Simulation summary

With r²SCAN, we obtain for La₂Na₂SeS₃ [Cm, monoclinic] (remark: doubtful) an electron effective mass of 0.66 m0.

Calculations on LiNbO3-type TiMgO₃ with r2SCAN+D3(BJ) yield an electron effective mass of 1.89 m0.

Calculations on HgLiFrS₂ [I-4m2, tetragonal] with PBEsol+SOC yield an electron effective mass of 0.16 m0.

Calculations on ordered InP₀.₂As₀.₈ [R3m, rhombohedral] with r²SCAN (remark: doubtful: the gap is so narrow that the bands may be inverted) yield an electron effective mass of 0.02 m0.

With OFR2, we obtain for RuP₄ [C222₁, orthorhombic] an electron effective mass of 0.34 m0.

With PBEsol, we obtain for YNbS4 [I41/a] an electron effective mass of 1.14 m0.

With rev-vdW-DF2, we obtain for Rb3AuI2 [I4/mmm] an electron effective mass of 0.58 m0.

With HSE06, we obtain for PtSn₂Hf₂S₁₀ [P-3m1, trigonal] an electron effective mass of 0.59 m0.